HSE06 hybrid DFT run on GaAl2P3 (Immm), on the lattice of GaAl2As3 finished: calculated band gap = 0.00 eV